Calculated properties

r2SCAN+rVV10 predicts that a free-standing (001) film of 6 cation layers cut from polar orthorhombic (Pca21) ZrO2 (polar axis c, with 1 HCl taken up on each face per 27 Å² cell, faces named by its polarization as cut) (remark: not checked against measurements; the film left that phase as it relaxed, and what it became depends on the search) has an excess stress per face along the cell's 5.06 Å edge (positive if tensile) of -2.87 N/m, an excess stress per face perpendicular to the cell's 5.06 Å edge (positive if tensile) of 4.55 N/m and a magnitude of the shear excess stress per face along the cell's 5.06 Å edge of 1.45 N/m.